Simulation summary

We ran LDA (VWN) on tetragonal KO2Sc in I41/amd, No. 141 and found that its electron effective mass is 0.78 m₀.
We ran r2SCAN meta-GGA on tetragonal ordered AlSb0.5As0.5 in P-4m2, No. 115 and found that its electron effective mass is 0.18 m₀.
When triclinic Ge2HfN4O2Si in P1, No. 1 (+1% [010] uniaxial strain) is calculated with DFT (PBEsol), the electron effective mass is 0.44 m₀.
When a sheet of BiSbSe3 (biaxial strain ε∥ = +2.4%) is calculated with DFT (PBEsol), the electron effective mass is 0.10 m₀.